Compound & Space group & System & Functional & Remark & Electron effective mass m* [m₀] \\
\hline
Ag2CdSiS3Se & Cm & - & WC & - & 0.16 \\
monoclinic ordered SnS$_{1.2}$Se$_{0.8}$ & C2/m & - & r2SCAN+D3(BJ) & doubtful: the k-points may have missed a band edge, or a crossing of bands & 0.39 \\
tetragonal CsAuH$_3$ & I4/mmm & - & BEEF-vdW & doubtful & 0.45 \\
monoclinic Mg$_3$Be$_3$NiO$_8$ & C2/m & - & HSE12 & doubtful & 0.87 \\
BeZnTe2 & Pmc21 & - & GGA-PBEsol & - & 0.31 \\
monoclinic ordered GaTe$_{0.5}$Se$_{0.5}$ & P2/m & - & r2SCAN+D3(BJ) & doubtful & 0.19 \\
AlSiO3 & P-31m & - & GGA-PBEsol & - & 1.18 \\
monoclinic HfSiGe$_5$C$_7$ & Cm & - & r2SCAN meta-GGA & - & 0.40 \\
Cu2HfS3 & C2/m & - & GGA-PBEsol & - & 0.79 \\
triclinic Pb$_2$AuI$_7$ & P$\bar{1}$ & - & HISS & doubtful & 0.79 \\
monoclinic HfTeSe$_4$ & P2/m & two-dimensional crystal, 4 layers & LAK & - & 0.17 \\
triclinic CsRbLi$_2$SiO$_4$ & P$\bar{1}$ & - & GGA-PBEsol & - & 0.44 \\
trigonal GaTeSiAs & P3m1 & - & r2SCAN+D4 & doubtful & 0.12 \\
orthorhombic Ca$_2$CdAsSb & Cmc2$_1$ & - & GGA-PBEsol & - & 0.12 \\
FrICl2 & R-3m & - & HSE06 hybrid DFT & - & 0.75 \\
tetragonal MgHgGePbP$_4$ & I$\bar{4}$ & - & r2SCAN meta-GGA & - & 0.05 \\
monoclinic CaTlI$_3$ & P2$_1$/m & two-dimensional crystal, 3 layers & HSE06 hybrid DFT & - & 0.87 \\
monoclinic Hf$_3$TiS$_2$Se$_6$ & C2 & - & r2SCAN+D3(BJ) & - & 0.64 \\
Bi4S2TeSeCl4 & Cm & - & r2SCAN+D3(BJ) & - & 0.54 \\
ZnWN2 & P63/mmc & - & HSE06 hybrid DFT & - & 0.44 \\
monoclinic tin(II) chloride (SnCl$_2$) & C2/m & - & r2SCAN meta-GGA & - & 0.46 \\
monoclinic ordered Na$_{0.75}$Li$_{0.25}$N$_3$ & C2/m & - & BLYP+D3 & - & 1.12 \\
rhombohedral ordered Ba$_{0.8}$Ca$_{0.2}$Te & R$\bar{3}$m & - & r2SCAN+SOC & - & 0.38 \\
TlSe-type KInS$_2$ & - & - & r2SCAN meta-GGA & - & 0.31 \\
tetragonal K$_2$MgGeS$_4$ & I$\bar{4}$2m & - & WC & doubtful & 0.87 \\
rhombohedral NaLuPo$_2$ & R$\bar{3}$m & - & PBEsol+D3 & - & 0.41 \\
monoclinic Ba$_2$Sr$_2$SnS$_5$ & Cm & - & SCAN & doubtful & 0.28 \\
rhombohedral RbNa$_2$Au$_3$Sb$_2$ & R$\bar{3}$m & - & SOGGA11 & - & 0.19 \\
Cd4ZnSe2S3 & P1 & - & PBEsol+D3(BJ) & - & 0.10 \\
orthorhombic Ba$_4$SbAsH$_2$ & Imma & - & HSE06 hybrid DFT & - & 0.27 \\
tetragonal PdTl$_2$BrCl$_5$ & I4mm & - & mTASK & - & 0.99 \\
monoclinic Ba$_3$Sr$_3$Ta$_2$N$_6$ & Pm & - & GGA-PBEsol & - & 0.73 \\